low-density a-InGaZnO₄ (ρ = 5.53 g/cm³), Zn atom (neighbours O at 1.85, 1.85 and 2.11 Å; H at 1.82 Å; nearest metal Zn at 2.92 Å; 1.82 Å from the defect) at interstitial H (charge 0; as H on metal; nearest metals Zn at 1.8 Å, Zn at 1.8 Å, Zn at 2.8 Å, Ga at 3.1 Å and Ga at 3.1 Å) | DFT-r2SCAN (remark: a learned potential made the glass; the structure isn't a minimum in HSE06; this form is never the stable one in HSE06) | atomic s spin population ρs in the PAW sphere: -0.006 electrons | p-electron spin moment of the atom within its PAW sphere: 0.022 electrons | d spin density integrated over the atom's PAW sphere: 0.049 electrons